Simulation summary

Within hybrid DFT (HSE06), the point defect Ni(i) in wurtzite InN (space group P63mc) (remark: this charge state isn't settled) is found to have a minimum Ni–N interatomic distance in charge state +2 of 1.97 Å.